DFT results

1. CuAgY(110) surface in #107, 10.0 Å thick layer: OFR2 (remark: doubtful: it includes the strain energy of another functional's geometry) surface formation energy 1.07 J/m²
2. In₂IrBa in #160, Zn substituting for In (site 2 of 2), 1/16 substitution: hybrid DFT (HSE06) substitution energy 0.31 eV
3. RhIr₈(100) surface in #139, 4.1 Å thick layer: HISS work function 4.20 eV
4. Sr₈SiGe₃O₁₆ in #1: DFT (r2SCAN) formation energy from the elements -2.91 eV per atom
5. AgNa₄I₅(112̄0) surface in #166, 6.7 Å thick layer: HSE12 calculated smallest valence-to-conduction band gap at the same k-point 3.639 eV
6. TaFr₂OCl₅(100) surface in #107, 3.5 Å thick layer: hybrid DFT (HSE06) calculated band gap 4.21 eV
7. PbGe₃Se₄ in #6: r²SCAN+rVV10 volume per atom 25.9 Å³/atom
8. InSbSe2 in R-3m, As substituting for Se, 1 in 14: DFT (LDA) (remark: doubtful: it includes the strain energy of another functional's geometry) substitution energy 0.48 eV
9. Al₄CuNi₂Co in #99, neutral missing Cu atom, supercell of 32 atoms: DFT (PBEsol) density of electronic states g(E) within roughly 0.4 eV on either side of the Fermi level 0.410 states/eV per atom, spin polarization ratio near the Fermi energy 5.14 %, maximum site-projected spin moment 0.457 Bohr magnetons
10. YAuAl in Pnma, Pt substituting for Au, 1 in 8: DFT (PBEsol) density of electronic states g(E) within roughly 0.4 eV on either side of the Fermi level 0.557 states/eV per atom
11. ZrS₂(001) surface in #227, 7.7 Å thick layer: MS-B86bl CBM depth below vacuum 4.86 eV
12. In₂Ni₄Ir₂C in #123: HSEsol density of electronic states g(E) within roughly 0.4 eV on either side of the Fermi level 0.244 states/eV per atom